Calculated properties

r²SCAN+rVV10 gives CePt2In6Sn (I4/mmm, tetragonal) a magnetic moment of 0.00 μB per atom.
hybrid DFT (HSE06) predicts that TlHPO3 (P21/c, monoclinic) has a magnetic moment of 0.00 μB per atom.
DFT (r2SCAN) gives CuScS2 (P3m1) a magnetic moment of 0.00 μB per atom.
DFT (r2SCAN) gives GdCo2Ni2B (Cmmm) a magnetic moment of 0.78 μB per atom.
DFT (r2SCAN) gives Zr7Pd16Ga8Bi (Fm-3m, cubic) a magnetic moment of 0.00 μB per atom.
DFT (r2SCAN) predicts that LaMg4Al2 (Cmmm) has a magnetic moment of 0.00 μB per atom.
DFT (r2SCAN) gives ordered TiSn0.5Si1.5 (C2221, orthorhombic) a magnetic moment of 0.00 μB per atom.
DFT (r2SCAN) predicts that PdN6O14 (P21/c) has a magnetic moment of 0.00 μB per atom.